## diamond cubic elemental silicon, interstitial lithium paired with a silicon vacancy (Li(i)–V(Si)), charge +1, spin 1, about Cs symmetry, nucleus: Si with 4 Si at 2.36 to 2.37 Å, 3.68 Å from the atom with the most spin, mean of 2 alike
PBEsol on HSE06 geometries results
remark: the isotropic part lacks core polarization
isotropic hyperfine constant a(²⁹Si): -8.99 MHz
axial component b of the ²⁹Si hyperfine tensor (A∥ = a + 2b): -2.11 MHz